Simulation summary

DFT-PBE gives GaIn2AlO6 (R3, rhombohedral) a softest optical mode frequency at q = 0 (negative if unstable) of 132.0 1/cm.
GFN1-xTB (tight binding) gives In3Ga2P3As2 (Imm2, orthorhombic) a softest optical mode frequency at q = 0 (negative if unstable) of 35.30 1/cm.
DFT-PBE gives CuPt-ordered AlGaAs2 (R3m, rhombohedral) a softest optical mode frequency at q = 0 (negative if unstable) of 72.00 1/cm.
PET-MAD-S 1.6 (machine-learned potential) gives rutile GeO2 (P42/mnm) a softest optical mode frequency at q = 0 (negative if unstable) of 169.8 1/cm.
PET-OMAD-S (machine-learned potential) gives rock-salt LaP (Fm-3m, cubic) (-3% (001) biaxial strain) a softest optical mode frequency at q = 0 (negative if unstable) of 88.41 1/cm.
DFT-PBEsol predicts that AlInO3 (P63/mmc, hexagonal) (at a pressure of 1.5 GPa) has a softest optical mode frequency at q = 0 (negative if unstable) of 91.48 1/cm, an ε∞ (isotropic average) of 3.935, a static refractive index n(0) averaged over directions of 1.984 and a birefringence (ne − no) of -0.053.
SevenNet-l3i5 (machine-learned potential) predicts that SbAs (R3m, rhombohedral) (under +4.5% shear between [11-20] and [0001]) has a softest optical mode frequency at q = 0 (negative if unstable) of 124.6 1/cm.
GFN1-xTB (tight binding) predicts that MoW2TaS8 (Pmm2, orthorhombic) has a softest optical mode frequency at q = 0 (negative if unstable) of 19.67 1/cm.